Calculated properties

Q: What does PET-OMat-S (machine-learned potential) give for Ti2CoNiGe2 (Pmc21)?
A: The Debye temperature ΘD from the average sound velocity is 444.0 K.

Task: estimate the r2SCAN+D3(BJ)-ATM result for LaBiO4 (C2/c) (remark: doubtful).
Answer: reciprocal of the direction-averaged inverse hole effective mass 2.304 m_e

Q: What does PET-OMat-S (machine-learned potential) give for Sr6Cu5AgZn6 (P-6) (remark: doubtful: the cell and its end members may not have kept one structure)?
A: The formation energy referenced to the P-62m phases of SrAgZn and SrCuZn is -0.879 meV/atom.

Task: estimate the rMS-RPBEl result for Hg2SiS4 (I-42m).
Answer: calculated direct gap Eg,dir 1.648 eV

Q: What does HSE06 give for the (0 1 0) face of Y2Al (Pnma) (10.1 Å film)?
A: The calculated bandgap energy is 0.00 eV.

Q: What does HSE06 give for Ti2V3Fe (R-3m)?
A: The D(E) averaged from about 0.4 eV below to about 0.4 eV above EF is 0.657 states/eV per atom.

Q: What does PBEsol give for the (3 1 1) face of diamond cubic silicon (Fd-3m) (6.6 Å film, hydrogen-capped)?
A: The conduction band minimum below the vacuum level is 3.49 eV.

Task: estimate the r2SCAN+SOC result for the (0 0 1) face of La2Au4Ag3 (Fmmm) (7.2 Å film) (remark: doubtful).
Answer: D(E) averaged from about 0.2 eV below to about 0.2 eV above EF 0.473 states/eV per atom